According to HSE06 on r2SCAN geometries, a Ga atom (bonded to 4 O; 3.22 Å from the defect) at interstitial H (charge -1; as a hydroxyl; nearest metals Ga at 2.4 Å, Ga at 2.5 Å, Zn at 2.8 Å, Ga at 2.9 Å and Ga at 3.1 Å) in amorphous InGaZnO4 (remark: such values missed their lab check; a learned potential made the glass; metals trap two of the electrons, and in HSE06 such forms are almost never as stable as charge +1) has a ⁷¹Ga NMR quadrupolar coupling parameter C_Q of 11.0 MHz. At the r2SCAN+rVV10 level, an O atom (in C4H11O2Si; bonded to C and Si) of the adsorbed product of the step O-Si(nPr)(OMe)2* + H2O → O-Si(nPr)(OH)(OMe)* + MeOH (earlier: Si(nPr)(OMe)3 binds at O-H and loses OMe as MeOH) on SiO$_2$ (amorphous, 4.1 surface OH per nm²) (coverage = 0.69/nm2) (remark: one small patch, and a learned potential made the glass; the surface is metastable, as it has a lower form; the product may have lower forms) shows an O–C bond length of 1.42 Å, an O–Si bond length of 1.62 Å and a vertical offset Δz from the highest non-H atom of the pre-adsorption surface of 2.2 Å. According to ωB97M-V/C-PCM//B3LYP-D4, the aqueous cleavage of the Si-O bond of SiF3-OB(OH)3⁻ (a cluster model of borosilicate glass) by HF (3 further explicit waters, etchant at 1 mol/L, associative path) (remark: this method missed its lab check) has a Gibbs free energy barrier at 25 °C (largest rise from the reactants or any preceding minimum) of 26.2 kJ/mol and a decadic logarithm of the Eyring–Polanyi rate per bond in s⁻¹ at 25 °C with etchant at 1 mol dm⁻³ of 8.2. According to r2SCAN with spin–orbit coupling, hexagonal Hf$_5$CuSb$_3$ (#193) (geometry optimized at the r²SCAN level) has a ballistic conductance per unit area across the (0001) plane of 0.442 ×10¹⁵ S/m², a ballistic conductance per unit area across the (10$\bar{1}$0) plane of 0.217 ×10¹⁵ S/m², a ballistic conductance per unit area across the (11$\bar{2}$0) plane of 0.222 ×10¹⁵ S/m² and a ballistic conductance per unit area across the (10$\bar{1}$1) plane of 0.378 ×10¹⁵ S/m². At the ωB97M-V//r2SCAN+rVV10 level, the reaction O-H* + HfCl4 → O-HfCl3* + HCl at a full inhibitor layer of hexanethiol (bound by HexSH + OH* → C6H13S* + H2O; 4.2 per nm²), less one molecule per cell, on a-HfO$_2$ with an OH site density of 6.7 sites/nm² (supercell area of 1.19 nm²) (remark: not checked against measurements; a higher saddle may lie on the way; an unconfirmed saddle; one patch of a glass that a learned potential made) shows a ΔE$_{TS}$ (vs. separated reactants) of -1.36 eV, an energy barrier with respect to the adsorbed state of 0.92 eV and a change in transition-state energy due to the inhibitor (inhibited − uninhibited, most favorable site on each) of 0.25 eV. According to r2SCAN+rVV10, Mo(100) slab, initially bare, with F surface coverage of 7.6 atoms per square nanometre (cell area 0.79 nm²) (remark: from a provisional projection; r2SCAN+rVV10's magnetism here may be an artefact) has a mean F-Mo ICOHP for added F bonded to 2 Mo of -2.80 eV and a mean ICOBI per F–Mo bond, added F with 2 Mo neighbors of 0.31. According to PBE0-D3(BJ)//ωB97X-D3(BJ), the gas-phase dissociative ionization e⁻ + HfCl(OMe)2 → Hf(OMe)2 + Cl⁺ + 2 e⁻ (remark: not checked against measurements) has a thermodynamic energy threshold E$_{thr}$ at 0 K of 18.20 eV. According to RPBE, Cl-doped Σ3 (112)[1$\bar{1}$0] symmetric tilt grain boundary of fcc Cu (1 solute atom per 0.63 nm²) (remark: only its sign in r2SCAN was checked against measurements) has a Δ(2γ_int) per solute atom in the Rice-Wang model, solute in the as-cleaved position (negative = embrittling) of -2.64 eV. At the r2SCAN meta-GGA level, ZrO$_2$ (Pca2₁) doped with Sn at 18.8% of the cation sublattice (all stresses relaxed to zero, one SQS model Zr$_{26}$Sn$_6$O$_{64}$, homogeneous (not domain-wall) switching with polar and spacer layers swapped) (remark: the same calculation in r2SCAN+rVV10 missed its lab check; real films switch at far lower fields) shows an ideal coercive field from the steepest point of the switching energy profile, forward of 5.9 MV/cm and an intrinsic switching field from the maximum slope of the energy path, backward of 6.3 MV/cm. At the ωB97M-V//ωB97X-D3(BJ) level, the gas-phase ion-pair formation e⁻ + CoCl2(NHMe2) → CoCl(NHMe2)⁺ + Cl⁻ + e⁻ (remark: not checked against measurements) shows a thermodynamic energy threshold E$_{thr}$ at 0 K of 7.29 eV. According to rev-vdW-DF2//r2SCAN+rVV10, the reaction H2O(g) → O(surface) + H2(g) on initially bare Ru(10-10), after adsorbing 2.2 O per nm² (0.92 nm² cell) (remark: r2SCAN+rVV10 missed its lab check; r2SCAN+rVV10's magnetism here may be an artefact) has an average reaction energy from zero to this coverage of -0.47 eV. At the transition-state theory on HSE06-D3(BJ)//r2SCAN+rVV10 level, the ligand transfer O* + CCl4 → O-CCl3* + Cl*, which hands Cl to a top Ga atom (originally bonded to 3 O) on clean β-Ga$_2$O$_3$(010) (cell area 1.37 nm²) (remark: not checked against measurements; its electronic state is in doubt; the path was followed in a higher electronic state; the surface is metastable, as it has a lower form) shows a log10 of the rate per vacant site in s⁻¹ for barrier crossing from the gas phase, 1 Torr and 150 °C of 3.6, a log10 of the rate per vacant site in s⁻¹ for barrier crossing from the gas phase, 1 Torr and 250 °C of 3.3, a log10 of the rate per vacant site in s⁻¹ for barrier crossing from the gas phase, 1 Torr and 350 °C of 3.1, a log10 of the first-order rate constant in s⁻¹ for reaction of the adsorbed reactant at 150 °C of 5.5, a log10 of the first-order rate constant in s⁻¹ for reaction of the adsorbed reactant at 250 °C of 6.9 and a log10 of the first-order rate constant in s⁻¹ for reaction of the adsorbed reactant at 350 °C of 7.9. According to DFT (PBEsol), Yb-doped wurtzite AlN with Yb on 33.3% of cation sites (unstressed, disorder represented by a single Al$_{32}$Yb$_{16}$N$_{48}$ quasirandom cell) has a piezoelectrically stiffened longitudinal sound velocity along the c axis of 6.45 km/s. At the HISS + transition-state theory with r2SCAN prefactors level, interstitial H in amorphous In-Ga-Zn oxide (In:Ga:Zn = 1:1:2) (162-atom sample no. 3) (remark: a learned potential made the glass; the activation energy is too high, to judge by measurements; the highest saddle's energy is only estimated) shows an E$_a$ of defect diffusion in charge state +1, 100–400 °C of 1.12 eV and a log₁₀(D₀ / cm² s⁻¹) for charge state +1, 100–400 °C of -1.6. At the r2SCAN+rVV10 level, the reaction OH* + H2 → H* + H2O on amorphous MoO$_3$ with 4.1 × 10¹⁴ OH/cm² (model of Mo native oxide) (supercell area of 1.46 nm²) (remark: not checked against measurements; one patch of a glass that a learned potential made) shows a ΔE$_r$ for forming the adsorbed products from the non-interacting reactants of 1.03 eV. At the r2SCAN+rVV10 level, one Kr atom in hydrogenated silicon nitride glass (SiN:H, H atomic fraction 20%) represented by Si$_{44}$N$_{62}$H$_{26}$ (saddle point at one simulation cell's bottleneck, Si8N8 ring, centered 1.32 Å from the closest atom of the pristine glass, closest contact Kr···H = 2.33 Å) (remark: the glass is a bond-switching model) shows a rigid-host harmonic ω$_{max}$ of the guest of 240 cm⁻¹ and a 2nd highest harmonic eigenfrequency of the guest with the glass immobilised of 160 cm⁻¹. According to r2SCAN+rVV10, Ir_4 cluster on monolayer MoS$_2$ (most stable horizontal arrangement) has a r$_{min}$(Ir-Ir) within the cluster of 2.34 Å, a nearest-neighbour distance to surface S of 2.15 Å, a Σq_Bader over the cluster atoms of 0.36 e, a sum of the Hirshfeld spin moments of the cluster atoms of 0.0 Bohr magnetons and an energy to detach the cluster from the support with its shape held frozen (positive if bound) of 5.57 eV. At the PBE0-D3(BJ) level, the gas-phase reaction Ge(tBu)Cl3 → GeHCl3 + Me2C=CH2 (remark: not checked against measurements) shows a molar enthalpy of reaction, Δ_rH_m, at 298 K of 138.2 kJ/mol and a molar reaction entropy Δ_rS_m at 298 K and 1 bar of 180 J/(mol K). At the r2SCAN meta-GGA level, HfO$_2$:Fe (Pca2₁, 12.5% cation-site substitution, 3.12% of O sites vacant for charge balance) (unstressed, disorder represented by a single Hf$_{28}$Fe$_4$O$_{62}$ quasirandom cell) (remark: not checked against measurements) shows a bulk modulus K (VRH) of 184 GPa and an isotropic aggregate shear modulus, (G$_V$ + G$_R$)/2 of 89 GPa. According to binary-encounter-Bethe (BEB) theory on Hartree-Fock orbitals with an ωB97M-V threshold, gaseous n-C3F7 (name: heptafluoropropyl radical) has a total electron-impact ionization cross section at the peak of 10.3 Å². At the PBEsol ΔSCF on r2SCAN+rVV10 geometries level, a Ga atom (bonded to 3 C, and to N of the surface) of intact adsorbed GaMe3 on NH$_2$/NH-terminated β-Si$_3$N$_4$(0001) with 6.0 NH$_2$ nm⁻² and 6.0 NH nm⁻² (coverage = 0.67/nm2) (remark: its lab check passed, but had no case like this; its calibration, in a metal, may not carry over) shows an E$_B$(Ga 2p3/2) (adsorbate-free surface E$_{vac}$ = 0, calibrated to one experimental line) of 1119.92 eV. At the RPBE ΔSCF on r2SCAN+rVV10 geometries level, a Cl atom (bonded to Ta, and to Ti of the surface; one of 4 alike) of intact adsorbed TaCl5 on bare TiN(100) (coverage 0.86 per nm²) (remark: its lab check passed, but had no case like this) shows a Cl 2p3/2 core-electron binding energy (CEBE) from E$_F$ on a scale anchored to one measured line of 199.28 eV. According to r2SCAN+rVV10, the reaction Si-O + NH3 → Si-NH2 + H-O of one molecule with one Si-O bond in SiOₓ (amorphous, x = 1.75, cell formula Si$_{40}$O$_{70}$) (one bond chosen as representative, 1.61 Å long, coordination 4 O at the attacked Si and 2 Si at the leaving O, angle at that O 142°) (remark: the glass is a bond-switching model) has a ΔZPE of reaction (vs. free molecule + bare glass) of 0.09 eV. According to r2SCAN+rVV10, a free-standing (100) film of 8 cation layers cut from rock salt (Fm-3m) MgO (2×2 cell, with 4 HF taken up on each face per 35 Å² cell) (remark: not checked against measurements; it may have no barrier to the lower form; sensitive to the arrangement of H; only metastable) has an absolute vacuum-level difference between the two surfaces of 2.37 eV and an ionisation energy change ΔIE from the bare film (bulk band-edge reference, two-face average) of 2.07 eV. According to ωB97M-V//PBE0-D3(BJ), the gas-phase reaction ZrCl3(NH2) → ZrCl3 + NH2 (remark: not checked against measurements) has a BDE at 298 K of 414.5 kJ/mol, a Gibbs free energy change of the reaction at 298 K and 1 bar of 374 kJ/mol, a Gibbs free energy change of the reaction at 500 K and 1 bar of 346 kJ/mol and a Gibbs free energy change of the reaction at 700 K and 1 bar of 320 kJ/mol. At the r2SCAN+rVV10 level, wurtzite-type AlN with beryllium substituted on 16.7% and hafnium on 16.7% of the cation sites (0 GPa, one Al$_{32}$Be$_8$Hf$_8$N$_{48}$ quasirandom supercell, lowest of the unconstrained ferroelectric switching paths found, 48 formula units) shows a volume per cation site (TS) of 21.51 Å³, a transition-state c/a ratio of 1.566 and a calculated E$_g$ (at the transition state) of 2.92 eV. At the RPBE level, Al (Fm-3m) (in tension along [211], other stresses relaxed) (remark: the same calculation in r2SCAN missed its lab check; in r2SCAN an instability sets in before the peak) shows a theoretical tensile strength, taken at the first true-stress peak of 6.53 GPa. At the ωB97M-V//ωB97X-D3(BJ) level, the gas-phase release of a singly charged fluorine cation from SnFCl$_2$⁺ to form SnCl$_2$ (remark: not checked against measurements) shows a reaction energy for dissociation at 0 K of 11.26 eV. At the r2SCAN+rVV10 level, chromium replacing aluminum (CrAl) in cubic aluminium antimonide (#216) shows a r$_{min}$(Cr–Sb), charge state q = -2 of 2.65 Å and a magnitude of the Cr displacement from its lattice site for defect charge -2 of 0.06 Å. At the HSE06 on r2SCAN+rVV10 geometries level, a freestanding (101)-oriented ZrO$_2$ thin film 4 cation layers thick, cut from the ferroelectric orthorhombic Pca2_1 phase (polar axis along c, 1×2 supercell, 1 O²⁻ transferred from the negative to the positive surface per 74 Å²) (remark: not checked against measurements; it may have no barrier to the lower form; only metastable; the k-mesh can miss a band edge) shows a bulk-referenced electron affinity (positive polarization face) of 2.04 eV and a depth of the bulk conduction band minimum below the vacuum level of the negative polar face of 2.10 eV. According to rev-vdW-DF2, CH$_3$NHCH$_2$/W(110) has a q$_{ads}$ (Bader) of -0.43 e, a ΔΦ$_{ads}$ at an area of 1.14 nm² per adsorbate of -0.86 eV and a harmonic ν$_{max}$ of the adsorbate of 3324 cm⁻¹. According to ωB97X-D3(BJ), the transition state of the gas-phase ligand exchange Ir(acac)(CO)2 + AlI3 → IrI(CO)2 + Al(acac)I2 (singlet path, step 1 of 2; acac: acetylacetonate) has an Al-O bond distance (bond that forms during the reaction) of 1.81 Å and an Al-O Mayer bond order (bond formed by the reaction) of 0.70.